DFT results

According to r2SCAN+rVV10, cesium iron selenide (Cs4FeSe4) (space group No. 137) has an average Bader volume of Cs of 41.1 Å3, an average Bader volume of Fe of 12.2 Å3 and an average Bader volume of Se of 43.7 Å3.
At the r²SCAN level, intermetallic BaIn4Sn2 (space group No. 65) shows an average Bader volume of Ba of 31.5 Å3, an average Bader volume of In of 27.9 Å3 and an average Bader volume of Sn of 35.5 Å3.